DFT results

orthorhombic HgZn2SSe2 (space group Imm2, orthorhombic), point defect P_Se (next to 2 Hg and 2 Zn), 1 in 10
functional: hybrid DFT (HSE06)
calculated widest band gap in the vicinity of the Fermi level: 1.302 eV
calculated energy gap between occupied and unoccupied states: 0.000 eV

CoPt2Ni3 (space group Cm), (010) surface, 5.3 Å film
functional: DFT-PBEsol
near-Fermi-level density of states (DOS, window half-width ≈ 0.2 eV): 1.420 states/eV per atom
degree of spin polarisation around E_F: -68.20 %
maximum site-projected spin moment: 2.015 Bohr magnetons

cubic CoGa2 (space group Fm-3m, cubic)
functional: DFT-PBEsol
mean atomic volume: 14.5 Å³/atom

tetragonal MgMo2Si2 (space group P4/mbm, tetragonal), point defect Vac_Mo⁰, 30-atom cell, from the pure elements
functional: DFT (r2SCAN)
formation energy E_f: 2.13 eV

cubic LaAuSn(110) surface (space group F-43m, cubic), 9.7 Å film
functional: r2SCAN+D3(BJ)
E_surf: 1.30 J/m^2

cubic Fe4PtPd (space group F-43m, cubic)
functional: MS1
remark: doubtful: it includes the strain energy of another functional's geometry
ΔE_f: -0.10 eV per atom

trigonal Y3AsS2(11-20) surface (space group P-3m1, trigonal), 5.9 Å film
functional: DFT (r2SCAN)
average distance from each atom to its closest neighbor: 2.732 angstrom
height difference between the highest and lowest nuclei in the film: 4.412 angstrom
minimum nearest-neighbour distance: 2.647 angstrom

monoclinic MnCo4Pd(110) surface (space group P2/m, monoclinic), 8.9 Å film
functional: DFT (r2SCAN)
near-Fermi-level density of states (DOS, window half-width ≈ 0.2 eV): 0.669 states/eV per atom
degree of spin polarisation around E_F: -61.05 %
maximum site-projected spin moment: 4.149 Bohr magnetons

Nb6RhAu (space group Pm-3), Cd substituting for Au, 1 in 4
functional: PBEsol+DMFT
largest lasting magnetic moment of any d shell in the paramagnetic regime: 0.131 Bohr magnetons
maximum short-time (τ = 0) d-shell moment: 1.749 Bohr magnetons

trigonal BeCdSSe(11-20) surface (space group P3m1, trigonal), 17.1 Å film
functional: DFT-PBEsol
E_vac − E_CBM: 3.75 eV

rhombohedral SrNiCu2(10-10) surface (space group R-3m, rhombohedral), 7.1 Å film
functional: DFT (r2SCAN)
E_surf: 1.35 J/m^2

monoclinic BiSb2GaSe6 (space group Cm, monoclinic), atomically thin sheet, 3 layers
functional: rVV10
remark: doubtful
E_vac − E_CBM: 5.12 eV

tetragonal Ba4AuGa (space group P4/mmm, tetragonal), point defect La_Ba (next to 5 Ba and 4 Ga), 1 in 16
functional: vdW-DF-cx
near-Fermi-level density of states (DOS, window half-width ≈ 0.4 eV): 0.897 states/eV per atom

hexagonal CaPt2In(10-10) surface (space group P6_3/mmc, hexagonal), 3.9 Å film
functional: r2SCAN+SOC
remark: doubtful
near-Fermi-level density of states (DOS, window half-width ≈ 0.2 eV): 0.645 states/eV per atom

monoclinic CsRbSrSn2S4 (space group Cm, monoclinic)
functional: GW (G₀W₀@HSE06)
calculated bandgap energy: 1.98 eV

rhombohedral Ni3Cu2 (space group R-3m, rhombohedral)
functional: DFT (r2SCAN)
magnetic moment per atom: 0.38 μB/atom

tetragonal spinel MnV2O4 (space group I4_1/amd, tetragonal)
functional: r2SCAN-L
remark: not the ground state; doubtful: the cells may differ in a second way, such as a distortion that only some of them made, so their differences needn't come from the stated change
near-Fermi-level density of states (DOS, window half-width ≈ 0.4 eV): 0.634 states/eV per atom

rhombohedral ordered Y2AgIn0.5Ga0.5 (space group R-3m, rhombohedral)
functional: DFT-PBEsol
ΔE_f: -0.48 eV per atom

MgCrF6 (space group P312), (11-20) surface, 9.6 Å film
functional: DFT-PBEsol
near-Fermi-level density of states (DOS, window half-width ≈ 0.2 eV): 0.701 states/eV per atom
degree of spin polarisation around E_F: 96.76 %
maximum site-projected spin moment: 1.816 Bohr magnetons

MgCo (space group Fd-3m), neutral N interstitial, 24-atom cell, Mg-rich
functional: DFT (LDA)
remark: doubtful: it includes the strain energy of another functional's geometry
formation energy E_f: -1.16 eV

Sc3Pd4Ag (space group R-3m), Ni substituting for Pd (next to 3 Ag, 6 Pd and 5 Sc), 1 in 16
functional: DFT-PBEsol
near-Fermi-level density of states (DOS, window half-width ≈ 0.4 eV): 0.598 states/eV per atom

La4SbTe2S (space group P2/m)
functional: hybrid DFT (HSE06)
calculated bandgap energy: 0.00 eV

monoclinic ordered Sn0.4Ge0.6 (space group C2/c, monoclinic), point defect Bi_Sn (next to 4 Ge), 1 in 12
functional: DFT (r2SCAN)
lattice parameter a: 6.070 angstrom
cell length b: 30.47 angstrom
cell parameter along the c axis: 4.294 angstrom
average bond length at the dopant site (4 nearest neighbors): 2.760 angstrom
relative change in mean atomic volume: 1.608 %

hexagonal Y3PtAl3Si2 (space group P-62m, hexagonal), point defect Y_i⁰, 27-atom cell, from the pure elements
functional: TM
remark: doubtful: it includes the strain energy of another functional's geometry
formation energy E_f: 5.68 eV